Simulation summary

crystal	system	theory	remark	areal density of contacts from the film's O to the electrode's Ru [per nm²]	shortest length of contacts from the film's O to the electrode's Ru [Å]	mean length of contacts from the film's O to the electrode's Ru [Å]	areal density of contacts from the film's Hf to the electrode's O [per nm²]	shortest length of contacts from the film's Hf to the electrode's O [Å]	mean length of contacts from the film's Hf to the electrode's O [Å]
orthorhombic (Pca2_1) Hf0.5Zr0.5O2(001) ferroelectric capacitor with O-terminated RuO2(100) electrodes at zero bias	8 cation planes thick, ordered alloy, rutile RuO2 strained to fit the film, abrupt single-domain model, polarization counted from cubic fluorite, with 1/2 O added for each outermost cation at its top interface, polarized toward the top interface, at the interface that the polarization points toward	r2SCAN+rVV10	not checked against measurements; the film reconstructed here	7.6	1.75	1.89	5.0	2.18	2.36